crystal	space group	theory	remark	result	expt.
monoclinic Au₅Cu₅Pd₂	C2/m, no. 12	r2SCAN	-	minimum Cu–Cu interatomic distance 2.55 Å; nearest-neighbour bond length d(Pd–Cu) 2.55 Å; nearest-neighbour bond length d(Cu–Au) 2.63 Å	-
TaFeNi14	P4/mmm	r2SCAN	-	tantalum site moment -0.12 μB; iron site moment 3.28 μB	-
monoclinic Ga₃Ni₂Mg₂	C2/m, no. 12	r2SCAN	-	stiffness coefficient c46 3.0 GPa	-
orthorhombic MoW₂B	Cmcm, no. 63	r2SCAN	-	number of electrons in occupied 5d states per W atom 4.8; centre of gravity of the occupied W 5d states with respect to the Fermi energy -3.21 eV; number of electrons in occupied 4d states per Mo atom 5.2; centre of gravity of the occupied Mo 4d states with respect to the Fermi energy -2.85 eV; number of electrons in occupied 2p states per B atom 2.6; centre of gravity of the occupied B 2p states with respect to the Fermi energy -4.29 eV	-
heazlewoodite (Ni₃S₂)	-	r2SCAN	metallic, and in good metals electrons carry most of the heat	κ_e (Wiedemann–Franz, 300 K) 40 W/m·K; Pugh's ductility index (B/G) 2.23; longitudinal sound velocity 6.04 km/s; v_t 3.20 km/s; average sound speed v_avg 3.58 km/s; Debye temp. 451 K; minimum lattice thermal conductivity 1.2 W/m·K	-
NaNpO3	Cc	r2SCAN+U	-	nearest-neighbour bond length d(Np–O) 2.01 Å; nearest-neighbour bond length d(Na–O) 2.35 Å	-
orthorhombic HgRuTh	Cmcm, no. 63	r2SCAN	-	reflectance at 450 nm 57 %; reflectance at 550 nm 52 %; reflectance at 633 nm 55 %; reflectance at 650 nm 55 %	-
Ga2Se3	P6122	r2SCAN+rVV10	-	formation energy per atom -0.66 eV/atom	Ga2Se3 (phase not stated): formation enthalpy = -405.85 kJ/mol (298 K)
Na3Li3CoF8	C2/m	r2SCAN+U	-	number of electrons in occupied 3d states per Co atom 7.2; Co 3d-band center vs. VBM (occupied states) -2.15 eV; number of electrons in occupied 2p states per F atom 5.8; F 2p-band center vs. VBM (occupied states) -3.58 eV	-
monoclinic Ag₂SrGeF₈	P2/m, no. 10	r2SCAN shifted to the HSE06 gap	-	refractive index at 589 nm at 34° to the c axis 1.54; b-axis refractive index at 589 nm 1.55; refractive index at 589 nm for light polarized at 41° to a 1.55	-
orthorhombic MgGe₂Se₃	Immm, no. 71	r2SCAN	-	cell volume per atom 21.9 Å^3/atom	-
tetragonal Pd₃ScSr₂Sb₄	P4̄m2, no. 115	r2SCAN	-	shear modulus 21.9 GPa; elastic modulus 59.8 GPa; Poisson's ratio ν 0.37; density 6.95 g cm⁻³; bulk modulus under hydrostatic loading 74.3 GPa; Ranganathan–Ostoja-Starzewski anisotropy index 0.15	-